DFT results

| Compound | System | Theory | Mean bond length from Hf to the ligand's carboxyl O [Å] | Mean bond length from Hf to the ligand's amine N [Å] | Mean bond length from Hf to hydroxide [Å] | Mean bond length from Hf to water [Å] | Number of hydrogen bonds donated to the outer waters | Number of hydrogen bonds accepted from the outer waters |
|---|---|---|---|---|---|---|---|---|
| [Hf(C5H7NO4)(OH)2(H2O)2] species in an aqueous medium | pentagonal bipyramidal, singlet, ligand bound by 1 amine N and 2 carboxyl O; ligand, in any protonation state: L-glutamate | B3LYP-D4/C-PCM with 12 explicit outer waters | 2.163 | 2.389 | 2.066 | 2.247 | 6 | 7 |